First-principles data

formula, space group, case, theory, result
MgZnO2, P3m1, +1% biaxial strain in the (0001) plane, PBEsol, strain energy 1.171 meV/atom; average of the two in-plane principal stresses (tension taken as positive) 1.541 GPa
LuScTa2O8 (lutetium scandium tantalum oxide), C2, -2% biaxial strain in the (001) plane, MACE-MPA-0 (machine-learned potential), V/N 11.4 Å³ per atom
HfZrGe2O8, I-4, -4.5% uniaxial strain along [001], HSE06@PBE, calculated minimum direct band gap 6.004 eV
Sn2SeTe, R-3m, -, optB88-vdW, Voigt–Reuss–Hill shear modulus 28.47 GPa; E_Hill 70.88 GPa; C11 82.55 GPa; C12 22.16 GPa; C13 34.80 GPa; C33 67.81 GPa
Mg2H2GeO5, Imm2, -, PBE0@PBE, calculated bandgap energy 6.33 eV
Ta2Co3Ge (tantalum cobalt germanide), P63/mmc, -, PBE, a-axis lattice constant 4.889 Å; c lattice constant 7.638 Å
Zn2Fe2Ir2O9 (zinc iron iridium oxide), P-3c1, -, PBE+U, net spin moment 0.53 μ_B/atom
LaZn2Pt3, Cmmm, -0.8% uniaxial strain along [010], PBEsol, strain energy 0.382 meV/atom; uniaxial tensile stress (negative in compression) -0.794 GPa